SrIn$_{2}$Bi (001) in Pmmn (film 15.2 angstroms in thickness) was studied in rev-vdW-DF2, where its work function equals 3.48 eV.
CdZn$_{2}$Te$_{3}$ (010) in Imm2 (film 6.6 angstroms in thickness) was studied in HSE06 hybrid DFT, where its E$_{vac}$ − E$_{VBM}$ equals 5.78 eV.
Within MS0, beta-Co$_{2}$P$_{2}$O$_{7}$ is found to have a largest atomic spin magnetic moment of 2.761 μB.
Within DFT-LDA, Pb$_{\mathrm{Al}}$ (11-fold site) in delta-Al$_{3}$Ni$_{2}$ (substituted fraction x = 1/18) (remark: doubtful: it includes the strain energy of another functional's geometry) is found to have an energy of substitution of 1.73 eV.
Neutral Mg$_{\mathrm{i}}$ in KMgAuSe$_{2}$ in P2/c (30 atoms/cell) was studied in DFT (PBEsol), where its theoretical largest E$_{g}$ near the Fermi energy equals 1.429 eV and its theoretical HOMO-LUMO energy gap ΔE$_{HL}$ equals 1.429 eV.
Cr$_{\mathrm{Ru}}$ in BaLaNiRuO$_{6}$ in I$\bar{4}$ (substituted fraction x = 1/4) was studied in r²SCAN0 (remark: doubtful), where its theoretical largest E$_{g}$ near the Fermi energy equals 2.813 eV.
Within vdW-DF-C09, S substituting for N (3-fold site) in W2N3 in P63/mmc (1 in 24) is found to have a mean density of states in a window of roughly ±0.4 eV centred on E$_{F}$ of 0.364 states/eV per atom.
Within r2SCAN meta-GGA, neutral V$_{\mathrm{Sc}}$ in SrSc$_{2}$O$_{4}$ in Fd$\bar{3}$m (56 atoms/cell) is found to have a largest atomic spin magnetic moment of 0.210 μB.
Within HSE06 hybrid DFT, Pd$_{3}$InSn$_{2}$ (110) in Cmcm (film 12.2 angstroms in thickness) is found to have a work function of 4.31 eV.
Within r²SCAN+rVV10, a 2D form of GeI$_{2}$ in P6$_{3}$mc (thickness of 2 layers) is found to have a harmonic mean of the directional hole effective masses of 1.018 m_0.
Within HSE06 hybrid DFT, Ag substituting for Pb (site 2 of 2) in Pb3CdTe4 in Cmmm (1 in 12) is found to have a theoretical largest E$_{g}$ near the Fermi energy of 0.330 eV and a theoretical HOMO-LUMO energy gap ΔE$_{HL}$ of 0.000 eV.
BaPbRu2O6 in P3m1 was studied in LAK (remark: doubtful: it includes the strain energy of another functional's geometry), where its formation energy from the elements equals -1.66 eV/atom.
NiAuSn$_{3}$ in P2$_{1}$/c was studied in r2SCAN meta-GGA, where its shortest interatomic distance equals 2.539 angstrom.
InAl$_{3}$P$_{3}$As (010) in Cm (film 9.9 angstroms in thickness) was studied in PBEsol+D3(BJ), where its electron affinity χ equals 4.52 eV.
La$_{2}$Zn$_{2}$In (100) in P4/mbm (film 7.2 angstroms in thickness) was studied in r²SCAN+SOC, where its mean density of states in a window of roughly ±0.2 eV centred on E$_{F}$ equals 0.962 states/eV per atom.
NiCu4Al2 in Cm was studied in EAM (force field) (remark: without LO-TO splitting), where its top zone-centre optical mode equals 306 cm⁻¹.